| formula | symmetry | case | method | remark | specific surface energy [J/m²] |
|---|---|---|---|---|---|
| Fe6BC(010) | Pmc21, no. 26 | - | r²SCAN | - | 2.35 |
| MgZnPtO4(110) | P4122, no. 91 | - | r²SCAN | - | 1.61 |
| Zr3AlC4(100) | Pm-3m, no. 221 | - | r²SCAN | - | 1.45 |
| SbAs3Te6(201) | Cm, no. 8 | - | r2SCAN+rVV10 | - | 0.22 |
| La2Te(001) | I4/mmm, no. 139 | - | r2SCAN+rVV10 | - | 0.91 |
| Rb2Zn3S4(001) | Ibam, no. 72 | - | r²SCAN | may be polar | 1.08 |
| inverse perovskite Sr3GeO(001) | Pnma, no. 62 | - | r²SCAN | perhaps lowered by a distortion | 0.64 |
| ZnMo8O10 | I41md | (100) surface | r²SCAN | - | 1.86 |